According to r2SCAN with half a core hole, an O atom (neighbours Ga at 1.88 Å (which has 4 O), In at 2.14 Å (6 O), In at 2.23 Å (5 O), Ga at 2.24 Å (5 O)) in amorphous In-Ga-Zn oxide (In:Ga:Zn = 3:2:1) (defect-free, quenched sample 2, 1 eV broadening, energy scale calibrated to ZnO's measured peak) (remark: not checked against measurements; a learned potential made the glass) has an O K-edge absorption intensity at the top of peak 1 of 3 (as a cross section) of 1.34 Mb, a σ_abs at O K-edge peak 2 of 3 of 0.95 Mb and a photoabsorption cross-section σ at the 3rd of 3 O K-edge peaks of 0.51 Mb. According to r2SCAN with half a core hole, an O atom (neighbours Zn at 1.98 Å (which has 4 O), Zn at 1.99 Å (4 O), Zn at 2.04 Å (4 O), In at 2.24 Å (5 O)) in amorphous In-Zn-O with In:Zn = 1:1 (quenched structure 7, no defects, broadening of 1 eV, energy axis shifted so the ZnO peak matches experiment) (remark: not checked against measurements; a learned potential made the glass) has an O K-edge absorption intensity at the top of peak 1 of 3 (as a cross section) of 1.07 Mb, a σ_abs at O K-edge peak 2 of 3 of 1.02 Mb and a photoabsorption cross-section σ at the 3rd of 3 O K-edge peaks of 0.47 Mb. According to r2SCAN with a full core hole, an O atom (neighbours Ga at 1.85 Å (which has 5 O), Ga at 1.87 Å (4 O), In at 2.19 Å (5 O)) in low-density a-InGaZnO4 (ρ = 5.53 g/cm³) (quenched structure 5, no defects, broadening of 1 eV, energy axis shifted so the ZnO peak matches experiment) (remark: not checked against measurements; a learned potential made the glass) has an O K-edge absorption intensity at the top of peak 1 of 4 (as a cross section) of 0.94 Mb, a σ_abs at O K-edge peak 2 of 4 of 1.05 Mb, a photoabsorption cross-section σ at the 3rd of 4 O K-edge peaks of 0.58 Mb and an O K-edge NEXAFS peak height (absolute cross section, 4th of 4 peaks) of 0.50 Mb. According to r2SCAN with a full core hole, an O atom (neighbours In at 2.06 Å (which has 5 O), Zn at 2.13 Å (5 O), In at 2.15 Å (6 O), In at 2.29 Å (7 O)) in amorphous phase of In-Ga-Zn-O with 4:1:1 cation stoichiometry (quenched structure 7, no defects, broadening of 1 eV, energy axis shifted so the ZnO peak matches experiment) (remark: not checked against measurements; a learned potential made the glass) has an O K-edge absorption intensity at the top of peak 1 of 2 (as a cross section) of 1.07 Mb and a σ_abs at O K-edge peak 2 of 2 of 0.82 Mb.